First-principles data

hexagonal SiC (4H, P6₃mc) with 3.0×10²¹ Te atoms/cm³ occupying 6.25% of the C positions, periodic array of neutral dopants, site beside 4 Si (hexagonal), at the undoped r2SCAN lattice, site symmetry 3m, no spin-orbit coupling by DFT (r2SCAN) (remark: not checked against measurements; another form is close in energy, and other methods may prefer it; the valence band edge is ill-defined) -> theoretical mean energy of the second-lowest impurity band in the gap (above the valence band edge) 1.17 eV, theoretical bottom of the second-lowest impurity band in the gap (above the valence band edge) 0.83 eV, theoretical top of the second-lowest impurity band in the gap (above the valence band edge) 1.63 eV, filling of the second-lowest impurity band in the gap 100 %, share on Te of the second-lowest impurity band in the gap 20 %, share on Te's neighbors of the second-lowest impurity band in the gap 29 %
hexagonal SiC (4H, P6₃mc) with 3.0×10²¹ Sn atoms/cm³ occupying 6.25% of the C positions, periodic array of neutral dopants, site beside 4 Si (hexagonal), at the undoped r2SCAN lattice, site symmetry 3m, no spin-orbit coupling by TASK on r²SCAN geometries (remark: not checked against measurements; another form is close in energy, and other methods may prefer it; the doped cell is a semimetal) -> theoretical mean energy of the second-lowest impurity band in the gap (above the valence band edge) 2.10 eV, theoretical bottom of the second-lowest impurity band in the gap (above the valence band edge) 1.37 eV, theoretical top of the second-lowest impurity band in the gap (above the valence band edge) 3.24 eV, filling of the second-lowest impurity band in the gap 82 %, share on Sn of the second-lowest impurity band in the gap 34 %, share on Sn's neighbors of the second-lowest impurity band in the gap 24 %